First-principles data

Calculations on a C atom occupying a N lattice site in hexagonal Zr₂InN (P6₃/mmc) (1 in 8) with DFT-PBEsol yield a substitution energy of 1.55 eV.